{"compound": "non-crystalline InGaZnO₄ formed by cooling at 270 kelvin per picosecond", "system": "O atom (bonded to 1 In and 2 Ga; 2.87 Å from the defect) at an O vacancy holding one H (charge +1; as H on metal; the missing O was bonded to 2 In and 1 Ga; nearest metals Ga at 1.5 Å, In at 2.2 Å, In at 2.7 Å, Ga at 3.5 Å and Ga at 3.6 Å)", "method": "r²SCAN", "remark": "not checked against measurements; a learned potential made the glass; without the cell's charged background, about 0.2 eV higher per unit of positive charge; with the core hole its sign may differ", "initial-state ΔBE(O 1s) vs. the O mean in the defect-free film [eV]": 0.09, "initial-state O 1s core-level binding energy shift relative to the same atom in the defect-free structure [eV]": -0.04}
{"compound": "In-Ga-Zn oxide (amorphous, 4:2:3 metal atomic ratio)", "system": "O atom (bonded to 3 In and 1 Ga; to 3 In without the defect; 3.32 Å from the defect) at an O vacancy (charge +2; the missing O was bonded to 2 In, 1 Ga and 1 Zn; nearest metals Zn at 1.8 Å, Ga at 2.5 Å, In at 2.6 Å, In at 2.7 Å and Zn at 3.5 Å)", "method": "r²SCAN", "remark": "not checked against measurements; a learned potential made the glass; the structure isn't a minimum in HSE06; without the cell's charged background, about 0.2 eV higher per unit of positive charge; with the core hole its sign may differ", "initial-state ΔBE(O 1s) vs. the O mean in the defect-free film [eV]": 0.21, "initial-state O 1s core-level binding energy shift relative to the same atom in the defect-free structure [eV]": 0.58}
{"compound": "amorphous In-Ga-Zn oxide (In:Ga:Zn = 2:1:1)", "system": "O atom (neighbours In at 2.08 Å (which has 6 O), In at 2.15 Å (4 O), In at 2.15 Å (5 O), In at 2.57 Å (5 O); 3.49 Å from the defect) at an O vacancy (charge 0; the missing O was bonded to 4 In; nearest metals In at 1.9 Å, In at 2.2 Å, In at 2.6 Å, In at 2.7 Å and Zn at 3.2 Å)", "method": "r²SCAN", "remark": "not checked against measurements; a learned potential made the glass; with the core hole its sign may differ", "initial-state ΔBE(O 1s) vs. the O mean in the defect-free film [eV]": 0.17, "initial-state O 1s core-level binding energy shift relative to the same atom in the defect-free structure [eV]": 0.43}
{"compound": "amorphous ternary oxide containing indium and zinc in a mole ratio of 1 to 2", "system": "O atom (bonded to 2 In and 2 Zn; 3.41 Å from the defect) at an O vacancy holding two H (charge +2; as one H on metal and a hydroxyl; the missing O was bonded to 2 In and 2 Zn; nearest metals Zn at 1.9 Å, In at 2.0 Å, In at 2.3 Å, Zn at 3.0 Å and Zn at 3.5 Å)", "method": "r²SCAN", "remark": "not checked against measurements; a learned potential made the glass; without the cell's charged background, about 0.2 eV higher per unit of positive charge; with the core hole its sign may differ", "initial-state ΔBE(O 1s) vs. the O mean in the defect-free film [eV]": -0.40, "initial-state O 1s core-level binding energy shift relative to the same atom in the defect-free structure [eV]": -0.10}
{"compound": "amorphous ternary oxide containing indium and gallium in a mole ratio of 1 to 1", "system": "O atom (bonded to 3 In and 1 Ga; 3.65 Å from the defect) at interstitial H (charge -1; as H on metal; nearest metals Ga at 1.7 Å, In at 2.0 Å, Ga at 2.7 Å, In at 3.3 Å and In at 3.3 Å)", "method": "r²SCAN", "remark": "not checked against measurements; a learned potential made the glass; usually not the lowest form at this charge; without the cell's charged background, about 0.2 eV higher per unit of positive charge; with the core hole its sign may differ", "initial-state ΔBE(O 1s) vs. the O mean in the defect-free film [eV]": -0.16, "initial-state O 1s core-level binding energy shift relative to the same atom in the defect-free structure [eV]": -0.21}
{"compound": "In-Ga-Zn oxide (amorphous, 1:1:2 metal atomic ratio)", "system": "O atom (bonded to 2 In and 1 Ga; 2.99 Å from the defect) at an O vacancy holding one H (charge +1; as H on metal; the missing O was bonded to 1 In, 1 Ga and 2 Zn; nearest metals Zn at 1.6 Å, In at 2.0 Å, Ga at 2.5 Å, Zn at 3.1 Å and Zn at 3.3 Å)", "method": "r²SCAN", "remark": "not checked against measurements; a learned potential made the glass; includes a lasting rearrangement of the glass; without the cell's charged background, about 0.2 eV higher per unit of positive charge; with the core hole its sign may differ", "initial-state ΔBE(O 1s) vs. the O mean in the defect-free film [eV]": 0.36, "initial-state O 1s core-level binding energy shift relative to the same atom in the defect-free structure [eV]": -0.17}
{"compound": "In-Ga-Zn oxide (amorphous, 1:3:2 metal atomic ratio)", "system": "O atom (bonded to 2 In and 1 Ga; 3.03 Å from the defect) at an O vacancy (charge 0; the missing O was bonded to 2 In, 1 Ga and 1 Zn; nearest metals In at 1.4 Å, Ga at 1.6 Å, In at 2.5 Å, Zn at 2.6 Å and Ga at 3.7 Å)", "method": "r²SCAN", "remark": "not checked against measurements; a learned potential made the glass; with the core hole its sign may differ", "initial-state ΔBE(O 1s) vs. the O mean in the defect-free film [eV]": 0.04, "initial-state O 1s core-level binding energy shift relative to the same atom in the defect-free structure [eV]": -0.01}
{"compound": "In-Ga-Zn oxide (amorphous, 1:3:6 metal atomic ratio)", "system": "O atom (bonded to 1 In, 1 Ga and 2 Zn; 2.76 Å from the defect) at an O vacancy holding one H (charge +1; as H on metal; the missing O was bonded to 1 In, 1 Ga and 2 Zn; nearest metals Ga at 1.9 Å, Zn at 2.0 Å, Zn at 2.4 Å, In at 2.8 Å and Zn at 3.6 Å)", "method": "r²SCAN", "remark": "not checked against measurements; a learned potential made the glass; without the cell's charged background, about 0.2 eV higher per unit of positive charge; with the core hole its sign may differ", "initial-state ΔBE(O 1s) vs. the O mean in the defect-free film [eV]": 0.33, "initial-state O 1s core-level binding energy shift relative to the same atom in the defect-free structure [eV]": 0.32}
{"compound": "In-Ga-Zn oxide (amorphous, 1:1:4 metal atomic ratio)", "system": "O atom (bonded to 3 In and 1 Zn; 2.29 Å from the defect) at interstitial H (charge +1; as a hydroxyl; nearest metals Zn at 2.3 Å, Zn at 2.5 Å, Zn at 2.5 Å, In at 2.6 Å and Ga at 2.7 Å)", "method": "r²SCAN", "remark": "not checked against measurements; a learned potential made the glass; without the cell's charged background, about 0.2 eV higher per unit of positive charge; with the core hole its sign may differ", "initial-state ΔBE(O 1s) vs. the O mean in the defect-free film [eV]": -0.15, "initial-state O 1s core-level binding energy shift relative to the same atom in the defect-free structure [eV]": -0.03}
{"compound": "amorphous In-Ga-Zn oxide (In:Ga:Zn = 3:2:1)", "system": "O atom (bonded to 2 In and 1 Ga; 2.41 Å from the defect) at an O vacancy (charge +2; the missing O was bonded to 2 In and 1 Ga; nearest metals In at 2.0 Å, In at 2.4 Å, Ga at 2.6 Å, Ga at 3.0 Å and Ga at 3.4 Å)", "method": "r²SCAN", "remark": "not checked against measurements; a learned potential made the glass; without the cell's charged background, about 0.2 eV higher per unit of positive charge; with the core hole its sign may differ", "initial-state ΔBE(O 1s) vs. the O mean in the defect-free film [eV]": -0.26, "initial-state O 1s core-level binding energy shift relative to the same atom in the defect-free structure [eV]": 0.20}
{"compound": "In-Ga-Zn oxide (amorphous, 2:1:2 metal atomic ratio)", "system": "O atom (bonded to 1 In, 1 Ga and 2 Zn; 2.79 Å from the defect) at an O vacancy holding one H (charge +1; as H on metal; the missing O was bonded to 1 In, 1 Ga and 1 Zn; nearest metals Ga at 1.8 Å, Zn at 1.9 Å, In at 2.2 Å, In at 3.5 Å and Ga at 3.5 Å)", "method": "r²SCAN", "remark": "not checked against measurements; a learned potential made the glass; without the cell's charged background, about 0.2 eV higher per unit of positive charge; with the core hole its sign may differ", "initial-state ΔBE(O 1s) vs. the O mean in the defect-free film [eV]": 0.16, "initial-state O 1s core-level binding energy shift relative to the same atom in the defect-free structure [eV]": 0.11}
{"compound": "amorphous ternary oxide containing indium and zinc in a mole ratio of 2 to 1", "system": "O atom (bonded to 3 In; 3.18 Å from the defect) at interstitial H (charge +1; as a hydroxyl; nearest metals Zn at 2.3 Å, In at 2.6 Å, In at 2.6 Å, Zn at 2.6 Å and In at 2.9 Å)", "method": "r²SCAN", "remark": "not checked against measurements; a learned potential made the glass; without the cell's charged background, about 0.2 eV higher per unit of positive charge; with the core hole its sign may differ", "initial-state ΔBE(O 1s) vs. the O mean in the defect-free film [eV]": -0.28, "initial-state O 1s core-level binding energy shift relative to the same atom in the defect-free structure [eV]": 0.03}
{"compound": "In-Ga-Zn oxide (amorphous, 1:2:1 metal atomic ratio)", "system": "O atom (bonded to 3 Ga and 1 Zn; 2.92 Å from the defect) at an O vacancy (charge 0; the missing O was bonded to 2 Ga and 1 Zn; nearest metals Ga at 1.5 Å, Ga at 1.6 Å, Zn at 2.1 Å, Zn at 3.4 Å and Ga at 3.5 Å)", "method": "r²SCAN", "remark": "not checked against measurements; a learned potential made the glass; with the core hole its sign may differ", "initial-state ΔBE(O 1s) vs. the O mean in the defect-free film [eV]": 0.51, "initial-state O 1s core-level binding energy shift relative to the same atom in the defect-free structure [eV]": -0.06}
{"compound": "amorphous In-Ga-Zn oxide (In:Ga:Zn = 2:3:1)", "system": "O atom (bonded to 3 In; 3.58 Å from the defect) at interstitial H (charge -1; as a hydroxyl; nearest metals Ga at 2.4 Å, In at 2.6 Å, Ga at 2.6 Å, In at 3.0 Å and Zn at 3.1 Å)", "method": "r²SCAN", "remark": "not checked against measurements; a learned potential made the glass; metals trap two of the electrons, and in HSE06 such forms are almost never as stable as charge +1; without the cell's charged background, about 0.2 eV higher per unit of positive charge; with the core hole its sign may differ", "initial-state ΔBE(O 1s) vs. the O mean in the defect-free film [eV]": -0.38, "initial-state O 1s core-level binding energy shift relative to the same atom in the defect-free structure [eV]": -0.30}
{"compound": "amorphous Ga2O3", "system": "O atom (bonded to 3 Ga; 2.85 Å from the defect) at an O vacancy (charge 0; the missing O was bonded to 3 Ga; nearest metals Ga at 1.5 Å, Ga at 1.6 Å, Ga at 2.5 Å, Ga at 3.3 Å and Ga at 3.3 Å)", "method": "r²SCAN", "remark": "not checked against measurements; a learned potential made the glass; with the core hole its sign may differ", "initial-state ΔBE(O 1s) vs. the O mean in the defect-free film [eV]": -0.30, "initial-state O 1s core-level binding energy shift relative to the same atom in the defect-free structure [eV]": -0.28}
{"compound": "amorphous ternary oxide containing indium and gallium in a mole ratio of 3 to 1", "system": "O atom (bonded to 4 In; 2.67 Å from the defect) at an O vacancy holding one H (charge +1; as H on metal; the missing O was bonded to 4 In; nearest metals In at 2.0 Å, In at 2.4 Å, In at 2.5 Å, In at 2.6 Å and In at 3.2 Å)", "method": "r²SCAN", "remark": "not checked against measurements; a learned potential made the glass; without the cell's charged background, about 0.2 eV higher per unit of positive charge; with the core hole its sign may differ", "initial-state ΔBE(O 1s) vs. the O mean in the defect-free film [eV]": -0.29, "initial-state O 1s core-level binding energy shift relative to the same atom in the defect-free structure [eV]": -0.07}
{"compound": "amorphous In-Ga-Zn oxide (In:Ga:Zn = 3:1:1)", "system": "O atom (bonded to 3 In and 1 Zn; 3.08 Å from the defect) at an O vacancy holding two H (charge 0; as two H on metals; the missing O was bonded to 1 In and 3 Zn; nearest metals Zn at 1.9 Å, Zn at 2.1 Å, In at 2.1 Å, Zn at 2.8 Å and Zn at 3.3 Å)", "method": "r²SCAN", "remark": "not checked against measurements; a learned potential made the glass; with the core hole its sign may differ", "initial-state ΔBE(O 1s) vs. the O mean in the defect-free film [eV]": 0.34, "initial-state O 1s core-level binding energy shift relative to the same atom in the defect-free structure [eV]": -0.17}
{"compound": "In₂O₃ (amorphous)", "system": "O atom (neighbours In at 2.12 Å (which has 4 O), In at 2.14 Å (5 O), In at 2.17 Å (6 O)), pristine, quenched model 3", "method": "r²SCAN", "remark": "not checked against measurements; a learned potential made the glass", "initial-state ΔBE(O 1s) vs. the O mean in the defect-free film [eV]": -0.21}